{"compound": "(101) face of α-cristobalite (SiO2) bearing 4.9 single silanols (≡Si–OH) per square nanometre", "system": "reaction O-SiHCl2* + H2O2 → O-SiCl2(OH)* + H2O (oxidant's insertion; following O-H* + SiHCl3 → O-SiHCl2* + HCl; the grafted Si is bonded to one O of the surface), 1.63 nm² cell", "method": "r2SCAN+rVV10", "remark": "not checked against measurements", "E(pre-reaction complex) − E(surface) − E(gas-phase reactant) [eV]": -0.72, "reaction energy with reactants and products at infinite separation [eV]": -4.96, "relative energy of the adsorbed product state before desorption (separated reactants = 0) [eV]": -5.11, "desorption energy of the gas-phase product [eV]": 0.15}
{"compound": "amorphous Si3N4 with 4.3 NH2 and 4.3 NH per nm²", "system": "etch step (*N)3SiF + HCl(g) → (*N)2SiClF + *NH (HCl breaking the Si-N back bond), at the Si that starts bonded to F at 1.61, N at 1.74, N at 1.74 and N at 1.75 Å, whose 1.74 Å bond breaks, 1.16 nm² cell", "method": "r2SCAN+rVV10", "remark": "not checked against measurements; a proton is already shared or passed in the adsorbed state; one patch of a glass that a learned potential made; one site of one small amorphous model; the surface is metastable, as it has a lower form", "E_ads = E(surface + reactant) − E(surface) − E(reactant) [eV]": -1.08}
{"compound": "silicon (100) surface in the 2×1 reconstruction with one fluorine atom at each end of every dimer", "system": "etch step (*O)(*Si)(*SiF)SiF + HF(g) → (*O)(*Si)SiF2 + *SiHF (HF breaking the Si-Si dimer bond; O inserted in one of its back bonds), 1.18 nm² cell", "method": "HSE06-D3(BJ)//r2SCAN+rVV10 with a CCSD(T) cluster correction", "remark": "not checked against measurements", "E_ads = E(surface + reactant) − E(surface) − E(reactant) [eV]": -0.35}
{"compound": "H/Ge(110)", "system": "reaction GaCH3(g) + H* → GaH(CH3)* (insertion in a surface bond) at a surface Ge atom, 1.36 nm² cell", "method": "rev-vdW-DF2//r2SCAN+rVV10", "remark": "not checked against measurements", "adsorption energy before reaction, E(adsorbed) − E(separated) [eV]": -0.35, "reaction energy relative to the separated reactants [eV]": -1.29}